{"compound": "CsAtCl₂", "space_group": "R-3m", "method": "r2SCAN+rVV10", "electric field gradient (EFG) Vzz at cesium nuclei [×10²¹ V/m²]": 2.81, "Cs quadrupolar asymmetry parameter ηQ": 0.00, "Cs quadrupolar coupling constant CQ (absolute value) [MHz]": 0.233, "position of the highest-frequency peak in the cesium NQR spectrum [MHz]": 0.050, "electric field gradient (EFG) Vzz at astatine nuclei [×10²¹ V/m²]": 396, "At quadrupolar asymmetry parameter ηQ": 0.00}